{"compound": "Cd3SSe2", "space_group": "I-4m2", "method": "MACE-MPA-0 (machine-learned potential)", "single-crystal elastic constant C44 [GPa]": 20.19, "Hill-averaged Poisson ratio": 0.359, "longitudinal sound speed in the polycrystalline material [km/s]": 3.438, "v_t (polycrystal) [km/s]": 1.610, "Θ_D (elastic) [K]": 175.9}
{"compound": "V2O5 (vanadium pentoxide)", "system": "free-standing 2D crystal", "method": "DFT-HSE06", "EA [eV]": 6.23}